ethanethiol adsorbed on clean TiC(100) (0.82 intact molecules per nm²) was studied in vdW-DF2 (remark: at best metastable, as a reacted form is lower in r2SCAN+rVV10), where its shortest adsorbate–surface S–Ti distance equals 2.82 Å.